Calculated properties

At the rev-vdW-DF2 level, the reaction between Al(C2H5)2 and Co(tmeda)Cl2 giving Al(C2H5)2Cl and Co(tmeda)Cl on the Al/Co-terminated (110) facet of CoAl (all species adsorbed) (tmeda: tetramethylethylenediamine) (remark: this method puts whole depositions too far uphill) shows a reaction energy (each species adsorbed separately) of -0.65 eV.

At the r2SCAN + Landauer transport level, S solute at the (10-11)[1-210] STGB in hcp Ru (solute in place of Ru, solute density per area 7.6 nm⁻²) (remark: this method missed its lab check on pure metals' clean boundaries; the solute changed the boundary's structure; may not be converged) shows a specific resistance added to the clean boundary's of 0.512 fΩ m², a specific resistance of 0.796 fΩ m², a mean electron reflection probability of 56.4 % and a Landauer conductance per area of 0.7083 ×10¹⁵ S/m².